PBEsol+U gives H₄CrO₂Br₂ (space group C2/m, No. 12) a conduction-band effective mass of 1.22 m_0.
TASK gives Pb₂CaS₃ (space group P3̄m1, No. 164) (remark: doubtful) a conduction-band effective mass of 0.58 m_0.
PBEsol gives Pb₄HgZnTe₆ (space group P3m1, No. 156) a conduction-band effective mass of 0.35 m_0.
LDA gives AlInSi₂O₇ (space group C2, No. 5) a conduction-band effective mass of 0.43 m_0.
TASK predicts that MgGa₂GeN₄ (space group Pmm2, No. 25) has a conduction-band effective mass of 0.23 m_0.
r2SCAN gives ordered InP₀.₂As₀.₈ (space group Imm2, No. 44) (remark: doubtful: the gap is so narrow that the bands may be inverted) a conduction-band effective mass of 0.02 m_0.
PBEsol+U predicts that Pb₃ZnS₃Te (space group R3m, No. 160) has a conduction-band effective mass of 0.39 m_0.
PBEsol predicts that YInSe₂ (space group R3̄m, No. 166) (remark: doubtful) has a conduction-band effective mass of 0.60 m_0.
PBEsol gives Sn₂PbSiO₈ (space group C2/m, No. 12) (remark: doubtful: the gap is so narrow that the bands may be inverted) a conduction-band effective mass of 0.17 m_0.
r2SCAN gives BeHg₂Cd₂S₅ (space group Imm2, No. 44) a conduction-band effective mass of 0.14 m_0.
PBEsol+D3(BJ) gives Sr₄CdO₅ (space group I4/mmm, No. 139) a conduction-band effective mass of 0.44 m_0.
r2SCAN predicts that Ag₆N₂O₆SeS (space group R3, No. 146) has a conduction-band effective mass of 0.55 m_0.
LDA gives CsRbCa2As2 (space group P4mm) a conduction-band effective mass of 0.22 m_0.
r2SCAN gives Ag₂Ga₂Te₃S (space group C2, No. 5) a conduction-band effective mass of 0.10 m_0.
vdW-DF3-opt1 predicts that ScClIBr (space group C2, No. 5) (remark: doubtful) has a conduction-band effective mass of 1.43 m_0.
HSE06 predicts that Li₂Ga₂SSe₃ (space group C2, No. 5) has a conduction-band effective mass of 0.28 m_0.